Computed values

W5AlN6 [P3m1] by rMS-RPBEl -> density of states N(E) averaged over approximately EF ± 0.4 eV 0.559 states/eV per atom
HfCrSi2C4 [P3m1], fixed HfTaSi2C4 cell by HSE06 -> maximum spin magnetic moment on a single atom 2.261 μB
Ca2AlN4 [I4/mmm] by r²SCAN+D3(BJ) -> density of states N(E) averaged over approximately EF ± 0.2 eV 0.804 states/eV per atom
ordered ZnSe0.5S0.5 [P-4m2], 4/4 superlattice by HSE06 -> calculated band gap 2.70 eV
CoPtNi2N [P4/mmm] by LDA (remark: not the ground state) -> density of states N(E) averaged over approximately EF ± 0.4 eV 1.442 states/eV per atom, maximum spin magnetic moment on a single atom 0.941 μB
KLi2Ag2NBr2 [R-3m] by r2SCAN (remark: doubtful: the cell and its end members may not have kept one structure) -> excess enthalpy over a mechanical mixture of R-3m KLi4NBr2 and R-3m KAg4NBr2 43.03 meV/atom
HfMn2O6 [P-31m] by r2SCAN (remark: not the ground state; without LO-TO splitting) -> highest phonon wavenumber at q = 0 (without LO–TO splitting) 776 1/cm
PbHg3TeSe3 [Cm] by PBEsol (remark: doubtful) -> harmonic mean of the directional hole effective masses 1.203 m_0
HfZrIn [P4/nmm] by r2SCAN -> a 4.210 Å, cell parameter along the c axis 7.827 Å, mass per unit volume 9.204 g/cm3, mean nearest-neighbour distance 2.993 Å, smallest first-neighbour distance of hafnium 2.977 Å, distance from Hf to its farthest first-shell neighbor 3.346 Å
NdGeBi [Cmcm] by HSE06 -> calculated band gap 0.00 eV
In4BiSb2Se [I-42m], +2% (100) biaxial strain, out-of-plane dimension fixed by PET-OMAD-S (machine-learned potential) -> lowest Γ-point phonon frequency excluding acoustic modes (imaginary reported as negative) 38.21 1/cm
ordered AuTe0.5Se0.25S0.25 [Cm] by vdW-DF3-opt1 -> density of states N(E) averaged over approximately EF ± 0.4 eV 0.307 states/eV per atom
YSc3In2N6 [P3m1], +4.5% (10-10) biaxial strain, out-of-plane dimension fixed by r²SCAN-L -> strain energy per atom 62.88 meV/atom, mean biaxial stress (tension positive) 16.85 GPa
ordered SnHgS0.5TeSe0.5 [Pm] by r2SCAN -> density of states N(E) averaged over approximately EF ± 0.2 eV 0.306 states/eV per atom
PbFeO3 [Pm-3m] by PBEsol -> average volume per atom 11.2 A^3/atom
Pb3Hg2S3Te2 [R3m] by HSE06 -> calculated band gap 0.48 eV